Calculated properties

TaVC2 (R-3m) was studied in PBE, where its density of states within about 0.2 eV of the Fermi level equals 0.389 states/eV per atom and its mean Fermi velocity equals 5.084 10⁵ m/s.
RhCu (R-3m) was studied in PBEsol, where its density of states within about 0.2 eV of the Fermi level equals 1.400 states/eV per atom and its mean Fermi velocity equals 3.262 10⁵ m/s.